DFT results

| crystal | symmetry | system | theory | remark | result |
|---|---|---|---|---|---|
| CH3CH2I* → CH3CHI* + H* on Ir(111) precovered with 2.9 PF3/nm² | - | 1.03 nm² cell | harmonic transition-state theory on rev-vdW-DF2 | this method missed its lab check on clean surfaces' barriers; an adsorbed state may be short-lived; further bonds break past the saddle | 300 °C reverse rate constant per site at unit coverages, log10(k/s⁻¹) 5.9 |
| bare RuO2(110) | - | reaction H2S → SH* + H* (dissociative adsorption), 1.18 nm² cell | r2SCAN+rVV10 | not checked against measurements; r2SCAN+rVV10's magnetism here may be an artefact | pre-reaction adsorption energy, negative when bound -1.39 eV; reaction energy relative to the separated reactants -2.00 eV |
| β-Ga2O3 | - | Li dopant on a Ga site (Li_Ga), charge 0, spin 1, on the Ga site with 4 O at a mean 1.84 Å, about C1 symmetry, nucleus: Ga with 6 O at 1.92 to 2.08 Å, 4.41 Å from the atom with the most spin | DFT-HSE06 | - | e²qQ/h for ⁶⁹Ga -9.70 MHz; ηQ 0.87; net unpaired spin inside the atomic Voronoi polyhedron -0.006 electrons; site-projected net spin of s character (PAW sphere) -0.003 electrons; PAW-sphere p spin population of the atom -0.006 electrons |
| an antiparallel bilayer of CdI2-type CaBr2 in AbC CbA stacking | - | sites lettered from the bottom, anions in capitals | r2SCAN+rVV10 | not checked against measurements | stacking energy with respect to AbC AcB 62.72 meV per unit cell; interlayer distance between facing atomic planes 3.899 Å |
| hydroxylated α-cristobalite SiO2(101) (single silanols, 4.9 OH/nm²) | - | band of the Si-O stretch of OH bonded to Si (mixed with the motion of the slab's own bonds; 2 modes per cell) at the reacting site before the step O-SiH2I* + H2O → O-SiH2(OH)* + HI (earlier: SiH2I2 binds at O-H and loses I as HI), 1.6 nm² cell | r2SCAN+rVV10 | not checked against measurements | out-of-plane IR intensity per cell 72 km/mol |
| *Ni(C2H5)Cl → *Ni(C2H4)Cl + *H on Ni2Al3(10-11) (Al-terminated) | - | - | harmonic transition-state theory on rev-vdW-DF2 | this method missed its lab check on barriers; the barrier may be too low, as DFT didn't follow the whole path | log10 kf(200 °C) in s⁻¹ 10.0; log10 kf(300 °C) in s⁻¹ 10.5; log10 kf(400 °C) in s⁻¹ 10.8 |
| O interstitial near the amorphous Al2O3/amorphous InGaZnO4 interface | - | 1.5 Å into the amorphous InGaZnO4 from interface 2, bonded to 1 In + 2 O at charge +2, bonded to 1 Al + 1 Ga + 1 In + 1 Zn at charge -2 | DFT-HSE06 | one site in one model; shallow levels aren't counted; includes a wider rearrangement of the stack; its depth differs with its charge | most stable defect charge state with the Fermi energy at the amorphous InGaZnO4 valence-band edge 2 e; q(EF = E_CBM), a-InGaZnO4 -2 e |
| dissociation of adsorbed Ni(CH2CHCH2)2 into adsorbed Ni(CH2CHCH2) and CH2CHCH2 on the Ni/Si-terminated NiSi(111) surface bearing 5.2 CH3 per nm² | - | 1.16 nm² cell | RPBE//rev-vdW-DF2 | the saddle has no imaginary mode on a rigid slab; the surface itself rearranges; the layer rearranges into a higher form than its reference, and a lower one may exist; getting through the layer probably has a higher barrier; the saddle is mainly another motion than the bond's breaking; the reactant is unbound in this method, so this means little | forward barrier Ea,fwd, referenced to the adsorbed reactant 2.08 eV |
| amorphous GeS2 | - | one Ne atom, at one cell's lowest site, centred 3.33 Å from the nearest atom of the undisturbed glass, closest contact Ne to S 3.34 Å | rev-vdW-DF2 on r2SCAN+rVV10 geometries | not checked against measurements; a learned potential made the glass | E_sol (vs. free gas, < 0 if bound) -0.08 eV |
| TiSi2 | Fddd, #70 | random substitution of titanium by silver, 6.2 per 100 lattice sites, or 19% of the Ti sites | LDA on PBEsol geometries | - | density of states at the Fermi level 0.37 states/(eV atom) |
| hydroxylated m-ZrO2(-111) surface at a bridging OH coverage of 4.5 nm⁻² | - | band of the symmetric Hf-O stretch of O bonded to Hf and Zr (mixed with the Zr-O stretch of O bonded to Hf and Zr; antisymmetric Zr-O stretch of O bonded to Hf and three Zr; one mode per cell) at the reacting site after the step O-H* + O-HfCl3* → (O)2HfCl2* + HCl (earlier: HfCl4 binds at O-H and loses Cl as HCl), 1.3 nm² cell | r2SCAN+rVV10 | the product may have lower forms | average bond length for the stretching mode 1.989 Å; bond-parallel Cartesian force constant k∥ between the two bonded atoms 12.0 eV/Å²; proportion of the band due to the named motion 42 % |
| Sn_3 on TiN(111):NH, with NH in all sites of the next N layer | - | lowest form found, unreacted with the surface | r2SCAN+rVV10 | this method missed its lab check; includes a change of depth between the clusters; an idealized termination | detachment energy of one atom to an isolated adatom -0.10 eV |
| Hf solute at the Σ3 (112)[1-10] STGB in fcc Rh | - | one solute atom per 0.71 nm² | DFT-r2SCAN | this method missed its lab check | min E_seg vs. substitutional solute in bulk Rh (E_seg < 0: segregation favored) -0.21 eV |
| C-type Sc2O3 | - | Co dopant on a Sc site (Co_Sc), on the 8a site with 6 O neighbours at a mean 2.12 Å | DD-RSH-CAM | less sure for a partly filled d or f shell; the carriers may be the host's own; a charge may not be stable; the host's gap may be too wide; this method missed its lab check | E(4+/3+) - E_VBM 1.04 eV; E_CBM - E(4+/3+) 6.24 eV; E(3+/1+) - E_VBM 1.15 eV; E_CBM - E(3+/1+) 6.12 eV |
| rutile GeO2 | P42/mnm | interstitial Au | DD-RSH-CAM | a lower state may be missing; spin-orbit coupling matters here, and is left out; less sure for a partly filled d or f shell; an unsure finite-size correction; the host's gap may be too wide; this method missed its lab check | E(5+/4+) - E_VBM 0.83 eV; E_CBM - E(5+/4+) 4.36 eV |
| F-43m phase of GaP with Mg-for-Ga substitution at 6.25% of the Ga positions (doping level 1.5×10²¹ cm⁻³) | - | periodic array of neutral dopants, at the undoped r2SCAN lattice, no spin-orbit coupling | DFT-r2SCAN | the same calculation in HSE06 missed its lab check | Drude effective mass for an equal density of holes in the rigid bands of the undoped host 0.483 m_0; bare plasma frequency ωp of the pristine host under rigid-band p-type doping to the same carrier density 2.10 eV |
| Aurivillius-phase SrBi2Ta2O9 | Cmc21, #36 | C dopant on an O site (C_O), on the 8b site with 1 Ta neighbours at a mean 1.89 Å | DD-RSH-CAM | a lower state may be missing | highest thermodynamically stable charge state 6 e; lowest stable charge state -2 e |
| amorphous indium zinc oxide with an atomic In:Zn ratio of 5:1 | - | O atom (neighbours In at 2.10 Å (which has 5 O), In at 2.22 Å (6 O), In at 2.28 Å (6 O), In at 2.31 Å (5 O); 2.45 Å from the defect) at an O vacancy holding one H (charge +1; as H on metal; the missing O was bonded to 3 In and 1 Zn; nearest metals In at 1.8 Å, In at 2.0 Å, Zn at 2.2 Å, In at 2.4 Å and In at 3.4 Å) | HSE06 ΔSCF on r2SCAN geometries | not checked against measurements; a learned potential made the glass; includes a lasting rearrangement of the glass; without the cell's charged background, about 0.2 eV higher per unit of positive charge | O 1s XPS binding energy shift vs. the mean over O atoms in the defect-free film 0.03 eV |
| reaction Ru(PhEt)(chd)* → Ru(cyclo[C(CHCH3)CHCHCHCHCH])(chd)* + H* on Ru(0001) precovered with 7.5 CO per nm² | - | 1.59 nm² cell, PhEt: ethylbenzene, chd: 1,3-cyclohexadiene | harmonic transition-state theory on r2SCAN+rVV10//rev-vdW-DF2 | the same calculation in rev-vdW-DF2 missed its lab check on clean surfaces' barriers; the barrier may be too high, as the path starts above the reactants' lowest state; may be too fast, as any rise to the separated fragments isn't counted | log10 kf(200 °C) in s⁻¹ 8.3; log10 kf(300 °C) in s⁻¹ 9.2; log10 kf(400 °C) in s⁻¹ 9.8 |
| a single Al adatom on diamond(111), with one H on each top C atom | - | - | HSE06+D3(BJ)//r2SCAN+rVV10 | the same calculation in r2SCAN+rVV10 missed its lab check on metal adatoms | ΔE_ads from the free atom (negative = exothermic) -0.398 eV |
| MoF6 + HBr → MoBrF5 + HF (gas-phase protonolysis) | - | - | transition-state theory with Eckart tunneling on PBE0-D3(BJ)//ωB97X-D3(BJ) | the same calculation in ωB97M-V missed its lab check on rates; part of the path wasn't followed, so the barrier may be higher | log₁₀[k∞(100 °C)/(cm³ molec⁻¹ s⁻¹)] -25.2; log₁₀[k∞(200 °C)/(cm³ molec⁻¹ s⁻¹)] -22.6; log₁₀[k∞(300 °C)/(cm³ molec⁻¹ s⁻¹)] -20.8; log₁₀[k∞(400 °C)/(cm³ molec⁻¹ s⁻¹)] -19.6 |
| MoN | Pnma, #62 | V_Mo–Ar complex, Ar next to 6 N and 8 Mo | DFT-r2SCAN | rough, from a coarse k-mesh | relaxation volume 9.0 Å3 |
| amorphous In-Ga oxide (In:Ga = 3:1) | - | O atom (bonded to 4 In; 3.73 Å from the defect) at an O vacancy (charge +2; the missing O was bonded to 4 In; nearest metals In at 2.5 Å, In at 2.6 Å, In at 2.7 Å, In at 2.8 Å and Ga at 2.9 Å) | LAK on r2SCAN geometries | such values missed their lab check; a learned potential made the glass | C_Q(¹⁷O) 2.20 MHz |
| HfO2(-111) (monoclinic, clean surface) | - | surface Hf atom (bonded to 6 O, and to Cl of the adsorbate; 1.4 Å below the adsorbate-free surface's top heavy atom; Hf-O 2.10 to 2.19 Å, Hf-adsorbate Cl 2.67 Å) beside the adsorbed product of the step SiCl3* → SiCl2* + Cl* (earlier: Si2Cl6 dissociates at its bond to SiCl3; SiCl3 = trichlorosilyl), coverage 0.76 per nm² | HSE06 ΔSCF on r2SCAN+rVV10 geometries | its lab check passed, but had no case like this; the product may have lower forms; less sure for a transition metal in a compound | ΔBE(Hf 4f7/2) vs. the substrate peak 0.51 eV |